DFT results

SevenNet-0 (machine-learned potential) predicts that the Ba-Rh-Zn compound Ba₂Rh₂Zn in R3̄m (remark: doubtful: it relaxed to a cell whose proportions differ from the given one's by over 8%) has a volume of 36 Å³ per atom.